Computed values

[r2SCAN] TiMoN2 (P312): cell volume per atom = 9.8 A^3/atom
[r2SCAN] AgAlSe2 (P-4m2), +0.75% biaxial strain in the (001) plane: wavenumber of the lowest-lying optical phonon at the Brillouin zone centre (negative if imaginary) = 48.57 1/cm, directionally averaged lattice thermal conductivity κ_L at 300 K = 1.769 W/mK, phonon thermal conductivity perpendicular to the c-axis at 300 K = 2.131 W/mK, lattice thermal conductivity parallel to c (300 K) = 1.045 W/mK, Tr(κ_L)/3 at 300 K with zero isotopic mass variance = 1.778 W/mK
[LDA] rhombohedral ZnY2GeO6 (No. 148): m_h* (harmonic average over directions) = 1.595 m₀
[HSE06] rhombohedral HgNa2Cs2As2 (No. 166): wavenumber of the lowest-lying optical phonon at the Brillouin zone centre (negative if imaginary) = 26.94 1/cm
[r2SCAN] orthorhombic Ga2AlZn3Y6 (No. 71), under uniaxial strain of +2.4% in the [001] direction: longest center-to-vertex distance in the Zn coordination polyhedron = 3.677 Å, avg. transverse strain ε_T = -0.489 %
[optPBE-vdW] zinc-blende BP, under uniaxial strain of -1% in the [110] direction: energy relative to the unstrained structure = 1.445 meV atom⁻¹, stress along the uniaxial loading direction (positive for tension) = -3.818 GPa
[DD-RSH-CAM+SOC] tetragonal BeBa2N2 (No. 139): computed bandgap = 2.04 eV
[MACE-MPA-0 (machine-learned potential)] rhombohedral YCd2PO6 (No. 148) (remark: without LO-TO splitting): top zone-centre optical mode = 733 1/cm
[PBEsol] monoclinic Ag4Li4SeS3 (No. 8): cell volume per atom = 17.7 A^3/atom
[optB88-vdW] tetragonal Ag2YSi2 (No. 139) (remark: doubtful: it includes the strain energy of another functional's geometry): heat of formation = -0.37 eV per atom
[rMS-RPBEl] Al2BP3 (Imm2): heat of formation = -0.43 eV per atom
[PBEsol] tetragonal InTi3 (No. 139): DOS near E_F (about ±0.2 eV) = 0.955 states/eV per atom, mean Fermi speed = 2.397 10⁵ m/s, direction-averaged ω_p = 3.214 eV, Drude ħω_p (ab-plane component) = 3.708 eV, intraband plasma frequency ω_p (E ∥ c) = 1.867 eV, directionally averaged resistivity–mean free path product = 14.56 10⁻¹⁶ Ω m²